DFT results

Sn5SSe4 (I4/mmm), (001) slab, 14.8 Å film
functional: HSE06 hybrid DFT
computed smallest direct gap: 0.305 eV

ZrCrB (P4/nmm)
functional: HSE06 hybrid DFT
computed band gap: 0.00 eV

Sc3Zr2Co2 (C2/m), (001) slab, 7.4 Å film
functional: GGA-PBEsol
density of states within about 0.2 eV of the Fermi level: 1.302 states/eV per atom

Y4SnBi2 (I-42d), Al on the Sn site (AlSn), 1 in 4
functional: HSE06 hybrid DFT
density of states within about 0.4 eV of the Fermi level: 0.768 states/eV per atom

α-cristobalite GeO2 (P4_12_12), (100) slab, 12.5 Å film
functional: DFT-LDA
remark: doubtful: it includes the strain energy of another functional's geometry
surface energy: 0.46 J/m²

Ni2GaGe2 (Pmmn), (100) slab, 4.0 Å film
functional: HISS+SOC
remark: doubtful
work function: 4.70 eV

PdPt3Ni4Ge2Ti2 (I4mm)
functional: DFT-LDA
remark: doubtful: it includes the strain energy of another functional's geometry
energy of mixing from Pd2Ni2GeTi and Pt2Ni2GeTi in the P4mm structure: -18.94 meV/atom

NpCuPO (P4/nmm), Y on the Np site (YNp), 1 in 8
functional: r2SCAN meta-GGA
substitution energy: -2.08 eV

Ta3Ti3In2 (I4mm)
functional: DFT-LDA
remark: doubtful: it includes the strain energy of another functional's geometry
energy of mixing from Ti3In and Ta3In in the P4/mmm structure: 71.08 meV/atom

HgZn4S2Te3 (Cm), (010) surface, 8.3 Å film
functional: r2SCAN meta-GGA
ionization potential: 5.61 eV

W3MoS2Se6 (P-6m2)
functional: rVV10
computed widest gap near the Fermi level: 0.649 eV
computed gap between filled and empty levels: 0.649 eV

NiSn (P6_3/mmc), (11-20) slab, 13.7 Å film
functional: DFT-LDA
density of states within about 0.2 eV of the Fermi level: 0.565 states/eV per atom

TiMo2NbSe8 (Pmm2), neutral Ti-on-Mo antisite (site 2 of 2), 24-atom cell
functional: GGA-PBEsol
density of states within about 0.4 eV of the Fermi level: 0.624 states/eV per atom

NaAlAsO4F (C2/c), (010) surface, 8.5 Å film
functional: N12-SX
computed smallest direct gap: 1.677 eV

Zn2HgS3 (P1)
functional: rVV10
mean electron mass: 0.23 electron masses

CaScTaIr2 (I-4m2), (100) slab, 8.7 Å film
functional: DFT-LDA
work function: 3.73 eV

Ni5Cu3In4 (P3m1), Pt on the Cu site (PtCu) (next to 5 In and 9 Ni), 1 in 9
functional: GGA-PBEsol
density of states within about 0.4 eV of the Fermi level: 0.572 states/eV per atom

Sc2Ga3AlN6 (Cmmm), (010) slab, 19.2 Å film
functional: PET-OMat-S (machine-learned potential)
surface energy: 0.73 J/m²

Ag2Cu (Fmmm), (001) slab, 16.4 Å film
functional: HSE06 hybrid DFT
density of states within about 0.2 eV of the Fermi level: 0.229 states/eV per atom

Mg3ZnHgSTe4 (Cm)
functional: HSE06 hybrid DFT
hole mass (harmonic mean over directions): 0.333 m_e

InAl3N4 (Amm2), neutral Al-on-In antisite, 32-atom cell, from the pure elements
functional: HSE06 hybrid DFT
remark: doubtful: it includes the strain energy of another functional's geometry
defect formation energy: -3.69 eV

RhCu (P4/nmm)
functional: GGA-PBEsol
density of states within about 0.4 eV of the Fermi level: 0.995 states/eV per atom

ScAs3S6 (P21/m), Si substituting for As (site 3 of 3), 1 in 12
functional: r²SCAN+D3(BJ)-ATM
substitution energy: -0.21 eV

CoPdNi (C2/m), (001) slab, 10.1 Å film
functional: HSE06 hybrid DFT
computed band gap: 0.00 eV

WSnS2Te2 (Cm), sheet, 1 layer
functional: rVV10
energy of formation: -0.04 eV per atom

SbSeO (C2), two-dimensional crystal, 1 layer
functional: rVV10
computed band gap: 1.18 eV

Cu4Al2InBS8 (C2)
functional: r2SCAN meta-GGA
mean electron mass: 0.25 electron masses

HfMoSb4 (Cm)
functional: HSE06 hybrid DFT
computed gap between filled and empty levels: 0.000 eV

SrCa11 (P4/mmm), Y substituting for Ca (site 3 of 5), 1 in 22
functional: AM05
remark: doubtful: it includes the strain energy of another functional's geometry
substitution energy: 0.41 eV

TiNi2Si6 (P-3m1), (10-10) slab, 6.4 Å film
functional: HSE06 hybrid DFT
work function: 4.95 eV

Sr2PdAg (P4/mmm), (110) surface, 7.9 Å film
functional: r2SCAN meta-GGA
work function: 2.64 eV

ZrAuAl2 (Cmcm), (010) slab, 15.3 Å film
functional: HISS
remark: doubtful: it includes the strain energy of another functional's geometry
surface energy: 1.75 J/m²